With PBEsol, we obtain for a neutral barium vacancy in rhombohedral BiScBa$_2$O$_6$ (R$\bar{3}$, rhombohedral) (30 atoms per supercell) (remark: doubtful: the moment doesn't fit the electron count, so bands are partly filled on this k-mesh) a net μ$_{spin}$ per cell of 1.363 Bohr magnetons and a maximum local spin moment of 0.228 Bohr magnetons.
Calculations on tetragonal GaLiSe$_2$ (I$\bar{4}$2d, tetragonal) with r2SCAN yield a CBM effective mass of 0.28 m_0.
Calculations on Ti3In (P4/mmm) with HISS yield a computed energy gap of 0.00 eV.
With PBEsol, we obtain for a neutral strontium vacancy in cubic PdSr$_2$Ba$_6$ (Fm$\bar{3}$m, cubic) (vs. pure elements, 36 atoms/cell) (remark: doubtful) an E$_{form}$ of 0.91 eV.
With HSE06, we obtain for a neutral Te vacancy (site 4 of 5) in Mg2Zn4SeTe5 (P3m1) (36-atom cell) a computed widest DOS gap near the Fermi level E$_F$ of 1.836 eV and a computed HOMO-LUMO gap of 1.836 eV.
With vdW-DF2, we obtain for a neutral selenium vacancy (site 3 of 4) in triclinic SnPb$_7$Se$_8$ (P$\bar{1}$, triclinic) (vs. pure elements, 32 atoms/cell) (remark: doubtful: it includes the strain energy of another functional's geometry) an E$_{form}$ of 1.71 eV.
With SG4, we obtain for a neutral niobium vacancy (14-fold site) in tetragonal Mo$_2$Nb$_3$ (I4/mmm, tetragonal) (25-atom simulation cell, Mo-rich chemical potentials) an E$_{form}$ of 4.05 eV.
Calculations on As substituting for N in Ti2ZnN (P63/mmc) (1 in 8) with HISS yield an average DOS within approximately ±0.4 eV of the Fermi level of 0.371 states/eV per atom.
With PBEsol, we obtain for Pt3Ni5GeSi3 (Pm) an average DOS within approximately ±0.4 eV of the Fermi level of 0.254 states/eV per atom.
With PBEsol, we obtain for tetragonal CuBaSi (P4/nmm, tetragonal) (remark: without LO-TO splitting) a highest Γ-point phonon frequency of 309 cm^-1.
Calculations on sodium on the strontium site in rhombohedral AlGa$_2$Pt$_4$Sr (R$\bar{3}$m, rhombohedral) (substitution level 1/4) with r2SCAN yield a lattice parameter along the a axis of 4.282 Å, a c-axis lattice parameter of 27.23 Å, an average bond length at the dopant site (14 nearest neighbors) of 3.404 Å and a ΔV/V (per-atom volumes) of -1.055 %.
Calculations on the (100) surface of MgRu2Ge2 (I4/mmm) (8.4 Å film) with WC (remark: doubtful: it includes the strain energy of another functional's geometry) yield a specific surface energy of 1.82 J m⁻².
Calculations on a neutral oxygen vacancy (next to 2 Ge and 1 Si) in tetragonal ordered Ge$_{0.5}$Si$_{0.5}$O$_2$ (P$\bar{4}$2$_1$m, tetragonal) (24 atoms per supercell) with MS2 yield a computed widest DOS gap near the Fermi level E$_F$ of 3.285 eV and a computed HOMO-LUMO gap of 3.285 eV.
With PBEsol, we obtain for orthorhombic MgCa$_2$O$_3$(1 0 0) (Immm, orthorhombic) (slab thickness = 9.7 Å) a CBM depth below vacuum of 1.77 eV.
Calculations on chlorine on the boron site (9-fold site) in monoclinic Ti$_3$B$_4$ (C2/m, monoclinic) (substitution level 1/20) with PET-OMAD-S (machine-learned potential) yield a substitution energy E$_{sub}$ of 2.40 eV.
Calculations on orthorhombic Rh$_8$ZrSb$_2$(0 0 1) (Immm, orthorhombic) (slab thickness = 12.1 Å) with HSEsol yield an average DOS within approximately ±0.2 eV of the Fermi level of 0.677 states/eV per atom.